First-principles data

Task: estimate the r2SCAN+rVV10 result for MoCl5 adsorbed on a full inhibitor layer of aniline (bound by aniline + OH* → C6H6N* + H2O; 4.6 per nm²) on hydroxylated monoclinic HfO2(-111) surface with 2.3 terminal and 2.3 bridging OH groups per nm² (cell footprint 1.31 nm²) (remark: not checked against measurements).
Answer: molecular E_ads, negative for exothermic adsorption -0.68 eV

Q: What does optB88-vdW//r2SCAN+rVV10 give for bis(ethylcyclopentadienyl)ruthenium adsorbed on a full inhibitor layer of aniline (bound by aniline → C6H6N* + ½ H2; 2.7 per nm²), less one molecule per cell, on clean (110) surface of tungsten (cell footprint 1.48 nm²) (remark: not checked against measurements)?
A: The molecular E_ads, negative for exothermic adsorption is -1.18 eV.

Task: estimate the RPBE//r2SCAN+rVV10 result for tetraisopropoxohafnium adsorbed on H/O/TiN(111) with a full O layer on the next-layer N sites and an H:O ratio of 1:3, H sitting on O (cell footprint 1.62 nm²) (remark: not checked against measurements).
Answer: molecular E_ads, negative for exothermic adsorption -0.03 eV

Q: What does ωB97M-V//r2SCAN+rVV10 give for (cyclopentadienyl)tris(dimethylamido)hafnium adsorbed on a full inhibitor layer of (dimethylamino)dimethyl(octyl)silane (bound by SiMe2(nOct)(NMe2) + H* → SiC10H23* + C2H7N; 2.8 per nm²), less one molecule per cell, on amorphous SiO2 surface with an OH density of 4.1 nm⁻² (cell footprint 1.45 nm²) (remark: not checked against measurements; a better pose may have been missed; one patch of a glass that a learned potential made; the reference layer relaxed to a lower form; the slab has a lower form)?
A: The molecular E_ads, negative for exothermic adsorption is -0.99 eV.